DFT results

* Pb2SSe (R-3m): LDA K0 63 GPa
* WMo2C3 (P-6m2, No. 187): PET-OMAD-S (machine-learned potential) K0 338 GPa
* VCoGe (P63/mmc): MACE-MPA-0 (machine-learned potential) K0 186 GPa
* Cd2HgS2Se (Imm2): PBEsol K0 58 GPa